Simulation summary

We ran LAK on r²SCAN geometries on an O atom (bonded to 3 In and 1 Ga; to 2 In and 1 Ga without the defect; 3.52 Å from the defect) at interstitial H (charge -1; as a hydroxyl; nearest metals In at 2.7 Å, In at 2.7 Å, In at 2.7 Å, Ga at 2.8 Å and In at 3.2 Å) in amorphous indium gallium oxide with an atomic In:Ga ratio of 3:1 (remark: such values missed their lab check; a learned potential made the glass; metals trap two of the electrons, and in HSE06 such forms are almost never as stable as charge +1; includes a lasting rearrangement of the glass) and found that its C_Q(¹⁷O) is -3.87 MHz.
We ran rev-vdW-DF2 on HCO adsorbed on Ru(0001) precovered with 1.3 (EtCp) per nm² (1.59 nm² cell) (remark: this method missed its lab check on clean surfaces; an adsorbed state may be short-lived) and found that its ΔE_f (vs. CH4(g), H2O(g), H2(g)) is 1.05 eV.
When an unsupported w-AlN(11-20) film (P6_3mc, 10 cation layers) (+2% in-plane biaxial strain, unpassivated) is calculated with one-shot HSE06 on r²SCAN+rVV10 orbitals and geometries (remark: not checked against measurements; the k-mesh can miss a band edge), the mean electron affinity χ of the two faces, referenced to the bulk conduction band minimum is 1.52 eV.
When the reaction in water of the HF2⁻ anion with the silicon nitride model compound Si(NH2)3-NHSi(OH)3 to break the Si–N bond (plus 3 explicit H2O, etchant conc. 1 M, proceeding associatively) is calculated with r²SCAN-D4/SMD//B3LYP-D4 (remark: this method missed its lab check), the ΔG of the reactant complex vs. separated reactants (25 °C) is -14.0 kJ mol⁻¹, the activation free energy from the separated reactants to the first transition state (Si–F bond formation) at 25 °C is 11.3 kJ mol⁻¹, the G_rel of the 1st intermediate (adduct, T = 25 °C, referenced to separated reactants) is -35.1 kJ mol⁻¹, the ΔG(TS2, 2 H transfers) vs. separated reactants at 25 °C is 1.4 kJ mol⁻¹, the Gibbs free energy of the second intermediate (adduct) relative to the separated reactants at 25 °C is -29.8 kJ mol⁻¹ and the TS3 free energy referenced to the free reactants (H transfer, 25 °C) is -18.6 kJ mol⁻¹.
We ran B2GP-PLYP-D3(BJ)//ωB97X-D3(BJ) on the gas-phase dissociative electron attachment e⁻ + SnMe(NH2)3 → Sn(NH2)3 + CH3⁻ (remark: not checked against measurements) and found that its thermochemical reaction threshold ΔE(0 K) is 2.78 eV.
When the reaction Mo(CH3)Cp2Cl* → MoCp2Cl* + CH3* on Mo(110) is calculated with optB88-vdW//rev-vdW-DF2 (remark: this method puts whole depositions too far uphill), the ΔE of reaction with adsorbates at infinite separation is -0.36 eV.
We ran scalar-relativistic LDA on a pair of neutral Ne and Pb atoms in vacuum (lowest state found, referenced to the free atoms) (remark: not checked against measurements) and found that its potential energy of interaction with the atoms 0.25 Å apart is 7883.1 eV, its potential energy of interaction with the atoms 0.3 Å apart is 5072.6 eV, its potential energy of interaction with the atoms 0.35 Å apart is 3427.7 eV, its potential energy of interaction with the atoms 0.4 Å apart is 2406.7 eV, its potential energy of interaction with the atoms 0.45 Å apart is 1731.8 eV and its potential energy of interaction with the atoms 0.5 Å apart is 1266.4 eV.
When an In atom (bonded to 6 O at 2.06 to 2.56 Å) in a-InGaZnO4 obtained at a quenching rate of 270 K ps⁻¹ (defect-free, melt-quenched sample 3) is calculated with HSE06 on r²SCAN geometries (remark: such values missed their lab check, which had only other elements; a learned potential made the glass), the C_Q(¹¹⁵In) is 44 MHz.
When the gas-phase reaction FeCl2(CO)2⁻ → FeCl(CO)2 + Cl⁻ is calculated with ωB97M-V//ωB97X-D3(BJ) (remark: not checked against measurements; a ground state's spin is unsure), the dissociation energy at 0 K is 2.25 eV.
When the gas-phase insertion RuCl2(CO)3 + SiH2 → Ru(SiH2Cl)Cl(CO)3 is calculated with PW6B95-D3(BJ)//ωB97X-D3(BJ) (remark: the same calculation in ωB97M-V missed its lab check on transition metals' reaction enthalpies), the H(products) − H(reactants) at 298 K is -366.5 kJ mol⁻¹.
When gaseous MoOCl(NEt2) (name: chloro(diethylamido)oxomolybdenum) is calculated with ωB97M-V//ωB97X-D3(BJ) (remark: the singlet is spin-contaminated, so the true gap may differ much; a ground state's spin is unsure), the electronic energy of the singlet state with respect to the triplet state is 0.07 eV.
We ran RPBE on rev-vdW-DF2 geometries on single In atom on free-standing ML 1H-TaS2 with one empty S column (remark: not checked against measurements; assumes that the spin changes freely) and found that its energy barrier for passing through the monolayer from the landing site is 2.79 eV.